Q: What does r²SCAN give for an In atom (neighbours O at 2.12, 2.18, 2.21, 2.25, 2.33 and 2.48 Å; nearest metal Zn at 3.14 Å; 4.6 Å from the defect) at an O vacancy (charge +1; the missing O was bonded to 3 In and 1 Zn; nearest metals In at 2.1 Å, In at 2.3 Å, In at 2.4 Å, Zn at 2.4 Å and Zn at 3.0 Å) in a-InGaZnO4 (remark: not checked against measurements; a learned potential made the glass; it may ionize in a larger cell; this method's Ga and In couplings were 30 to 70% too small in two measured radicals; the isotropic part lacks core polarization; this form is never the stable one in HSE06)?
A: The isotropic hyperfine constant A_iso of ¹¹⁵In is 268 MHz, the principal value of A(¹¹⁵In) with the smallest magnitude is 264 MHz, the ¹¹⁵In hyperfine coupling tensor principal component (intermediate in magnitude) is 264 MHz and the ¹¹⁵In A-tensor principal value (largest by absolute value) is 276 MHz.